Simulation summary

According to MACE-MPA-0 (machine-learned potential), Ge$_{2}$ZrTiO$_{6}$ (Fm-3m) has a volume of 13.0 Å³/atom.
According to r2SCAN+D3(BJ), WMoSe2Te2 (P-6m2) has a volume of 22.8 Å³/atom.